1. Co$_{3}$PtPd$_{2}$, thin film exposing the (100) face, about 11 Å thick, orientation given in the ordered crystal's axes, with copper in place of the outermost palladium: HISS computed band gap 0.00 eV
2. rhombohedral Sn$_{2}$PtSe$_{6}$ (R$\bar{3}$, no. 148), nanosheet, 2-layer-thick film: DFT-LDA computed band gap 1.03 eV
3. tetragonal LaAu$_{2}$Ag$_{2}$(100) (I4/mmm, no. 139), 8.0 Å slab: r²SCAN computed band gap 0.00 eV
4. AuNiBi2 (P-3m1), (10-10) surface, 15.0 Å film: HSE computed band gap 0.00 eV
5. Heusler ScPd$_{2}$Sn(110) (Fm$\bar{3}$m, no. 225), 6.9 Å slab: HSE computed band gap 0.00 eV [measured: bulk ScPd2Sn (BiF3 type, Fm-3m): band gap = 0 eV (a metal, no gap)]
6. SrZrPd2 (P4/mmm): r²SCAN+SOC computed band gap 0.00 eV
7. monoclinic Pt$_{4}$AgPdGe$_{2}$ (Cm, no. 8): HISS+SOC computed band gap 0.00 eV
8. tetragonal ZrPS(100) (P4/nmm, no. 129), 8.9 Å slab: GGA-PBEsol computed band gap 0.00 eV
9. orthorhombic AlCoNiAg (Pmmm, no. 47): HSE03 (remark: doubtful: it relaxed to a cell whose proportions differ from the given one's by over 8%) computed band gap 0.00 eV
10. cubic SrPdSi(001) (P2$_{1}$3, no. 198), 6.5 Å slab: GGA-PBEsol computed band gap 0.00 eV
11. hexagonal RhZn$_{2}$Ga(0001) (P6$_{3}$/mmc, no. 194), 4.0 Å slab: HSE12s computed band gap 0.00 eV
12. orthorhombic ScAlGe (Cmcm, no. 63): GGA-PBEsol computed band gap 0.00 eV
13. tetragonal Pb$_{3}$Sn$_{2}$S$_{4}$Se(100) (I4mm, no. 107), 6.2 Å slab: HISS+SOC (remark: doubtful: the cells may differ in a second way, such as a distortion that only some of them made, so their differences needn't come from the stated change) computed band gap 0.72 eV
14. hexagonal WMo$_{2}$CrN$_{4}$(11$\bar{2}$0) (P$\bar{6}$m2, no. 187), 7.0 Å slab: BEEF-vdW computed band gap 0.00 eV
15. rhombohedral Pb$_{4}$S$_{2}$SeTe (R$\bar{3}$m, no. 166): r²SCAN computed band gap 0.78 eV
16. monoclinic BaLaCuS$_{3}$(010) (P2$_{1}$/m, no. 11), 8.1 Å slab: r²SCAN computed band gap 1.83 eV